Calculated properties

When the elementary step RhO(CH2CHCHCH2)* + * → RhO* + CH2CHCHCH2* on Rh(111) is calculated with rev-vdW-DF2 (remark: close to its periodic image, so may depend on the cell's size), the Rh-C distance in the transition state (breaking bond) is 3.09 Å, the magnitude of the transition state's imaginary frequency (rigid slab) is 121 cm-1, the net Bader charge on the adsorbate in the transition state is -0.66 e and the zero-point correction to the forward barrier is -0.04 eV.